First-principles data

Task: estimate the PBE result for BaFe2P2O8 (P-1) (+2.4% uniaxial strain along [010]).
Answer: magnetic moment 0.62 μB per atom

Q: What does HSE06 give for trigonal MgCdZnO3 (P3m1, trigonal) (under biaxial strain of +0.5% in the (0001) plane)?
A: The computed band gap is 1.31 eV.

Q: What does PBE+D3(BJ) give for rhombohedral PbSiAs2 (R3m, rhombohedral)?
A: The volume is 28.3 Å³ per atom.

Q: What does PBEsol give for orthorhombic Fe2Co2PtNi (Amm2, orthorhombic)?
A: The lattice constant a is 3.514 Å, the lattice constant b is 3.646 Å, the lattice constant c is 10.85 Å, the density is 11.55 g/cm³, the mean distance to the nearest neighbour is 2.498 Å and the shortest distance from Fe to its first shell of neighbours is 2.475 Å.

Task: estimate the WC result for orthorhombic Pb3ZnTe4 (Cmmm, orthorhombic) (remark: doubtful: it includes the strain energy of another functional's geometry).
Answer: formation energy -0.28 eV per atom

Task: estimate the PBE result for L12 Pd3Pt.
Answer: elastic constant C44 71.66 GPa, Poisson's ratio (Hill average) 0.375, longitudinal speed of sound in a polycrystal 4.306 km/s, transverse speed of sound in a polycrystal 1.926 km/s and elastic Debye temperature 260.4 K

Task: estimate the WC result for half-Heusler MgCuSb (under biaxial strain of +1.5% in the (001) plane).
Answer: density of states within about 0.2 eV of the Fermi level 0.146 states/eV per atom

Task: estimate the revPBE result for B2 NiMn (Pm-3m).
Answer: magnetic moment 2.16 μB per atom